{"formula": "ordered Sr2AsCl0.5Br0.5", "sg": "P2/m, monoclinic", "xc": "r²SCAN", "lowest Γ-point phonon frequency excluding acoustic modes (imaginary reported as negative) [cm⁻¹]": 53.14, "ε_∞ (isotropic average)": 5.050, "directionally averaged long-wavelength refractive index": 2.247}
{"formula": "ordered Ga0.25Al0.75N", "sg": "R3m, rhombohedral", "xc": "r2SCAN+D3(BJ)", "lowest Γ-point phonon frequency excluding acoustic modes (imaginary reported as negative) [cm⁻¹]": 131.3, "ε_∞ (isotropic average)": 4.496, "directionally averaged long-wavelength refractive index": 2.120, "signed birefringence (n_ε − n_ω)": -0.003}
{"formula": "CuPS3", "sg": "P42/mnm, tetragonal", "case": "+3.6% uniaxial strain along [001]", "xc": "r²SCAN", "lowest Γ-point phonon frequency excluding acoustic modes (imaginary reported as negative) [cm⁻¹]": 42.82, "ε_∞ (isotropic average)": 6.655, "directionally averaged long-wavelength refractive index": 2.580}
{"formula": "K2Li2Cd2Se3S", "sg": "C2", "case": "on the lattice of Rb2Li2Cd2Se3S", "xc": "r²SCAN", "lowest Γ-point phonon frequency excluding acoustic modes (imaginary reported as negative) [cm⁻¹]": 41.16, "ε_∞ (isotropic average)": 4.440, "directionally averaged long-wavelength refractive index": 2.107}
{"formula": "ordered Cd0.2Zn0.8S0.6Se0.4", "sg": "R3m, rhombohedral", "case": "on the lattice of MgZn4S3Se2", "xc": "r²SCAN", "lowest Γ-point phonon frequency excluding acoustic modes (imaginary reported as negative) [cm⁻¹]": 34.44, "ε_∞ (isotropic average)": 5.814, "directionally averaged long-wavelength refractive index": 2.411}
{"formula": "ZrW5N6", "sg": "P-3m1, trigonal", "xc": "PET-OMAD-S (machine-learned potential)", "lowest Γ-point phonon frequency excluding acoustic modes (imaginary reported as negative) [cm⁻¹]": -173.8}
{"formula": "ordered Mg0.25Zn0.75Se", "sg": "Pm, monoclinic", "xc": "PBEsol", "lowest Γ-point phonon frequency excluding acoustic modes (imaginary reported as negative) [cm⁻¹]": 49.07, "ε_∞ (isotropic average)": 6.583, "directionally averaged long-wavelength refractive index": 2.566}
{"formula": "W2P3", "sg": "P-6m2, hexagonal", "xc": "PET-MAD-S 1.6 (machine-learned potential)", "lowest Γ-point phonon frequency excluding acoustic modes (imaginary reported as negative) [cm⁻¹]": 114.6}
{"formula": "HfSeH2", "sg": "R3m, rhombohedral", "case": "-2.25% biaxial strain in the (0001) plane", "xc": "vdW-DF3-opt1", "lowest Γ-point phonon frequency excluding acoustic modes (imaginary reported as negative) [cm⁻¹]": 175.0}
{"formula": "L12 TiAl3", "sg": "Pm-3m", "case": "+0.5% uniaxial strain along [110]", "xc": "LDA", "lowest Γ-point phonon frequency excluding acoustic modes (imaginary reported as negative) [cm⁻¹]": 264.4}
{"formula": "Ba4AgAs", "sg": "P2/m, monoclinic", "xc": "r2SCAN+D3(BJ)", "lowest Γ-point phonon frequency excluding acoustic modes (imaginary reported as negative) [cm⁻¹]": 31.17}
{"formula": "Ti2VGe2Si4", "sg": "C222, orthorhombic", "xc": "MACE-MPA-0 (machine-learned potential)", "lowest Γ-point phonon frequency excluding acoustic modes (imaginary reported as negative) [cm⁻¹]": 139.2}
{"formula": "ordered Cd2PtIn0.5Al0.5", "sg": "P-6m2, hexagonal", "xc": "HSE06", "lowest Γ-point phonon frequency excluding acoustic modes (imaginary reported as negative) [cm⁻¹]": 52.75}
{"formula": "Ti4In3", "sg": "P6/mmm", "xc": "HSE06", "lowest Γ-point phonon frequency excluding acoustic modes (imaginary reported as negative) [cm⁻¹]": 58.76}
{"formula": "Ca4MgSe5", "sg": "R-3m", "xc": "PBEsol", "lowest Γ-point phonon frequency excluding acoustic modes (imaginary reported as negative) [cm⁻¹]": 59.10}
{"formula": "ordered Zn0.5Cd0.25Hg0.25S0.75Se0.25", "sg": "Pm, monoclinic", "case": "+2.4% biaxial strain in the (001) plane", "xc": "Stillinger-Weber (force field)", "lowest Γ-point phonon frequency excluding acoustic modes (imaginary reported as negative) [cm⁻¹]": 65.60}